Task: estimate the r²SCAN+rVV10 result for a neutral missing cobalt atom (v(Co)) in CoMoP₂ (space group P6₃/mmc) (32 atoms per supercell).
Answer: density of electronic states g(E) within roughly 0.4 eV on either side of the Fermi level 0.349 states/eV per atom

Task: estimate the PET-OMat-S (machine-learned potential) result for TiSi2-type TiGe₂.
Answer: E_form -0.43 eV per atom

Task: estimate the HISS result for Fe₂PtPdNi₂(110) surface (space group P4/mmm) (5.6-Å-thick slab).
Answer: workfunction 4.47 eV

Q: What does DFT-PBEsol give for the (110) surface of Ru2PtGa3 (space group P4/mmm) (8.6 Å film)?
A: The workfunction is 4.96 eV.

Q: What does MACE-MPA-0 (machine-learned potential) give for a palladium substitutional on iridium (Pd(Ir)) in Y₄IrIn (space group F4̄3m) (1 out of 4)?
A: The substitutional energy is 0.26 eV.

Q: What does DFT-PBEsol give for Cu₃GeO₄(010) surface (space group Pmn2₁) (10.9-Å-thick slab)?
A: The workfunction is 5.21 eV.

Q: What does DFT-PBEsol give for ScAl₂B₃N₆ (space group Cm)?
A: The G_Hill is 67.53 GPa, the isotropic Young's modulus in the Voigt–Reuss–Hill (VRH) scheme is 183.9 GPa and the ν_VRH is 0.362.

Task: estimate the DFT-PBEsol result for Ag₂Al₃(101̄1) surface (space group R3̄m) (5.1-Å-thick slab).
Answer: workfunction 4.34 eV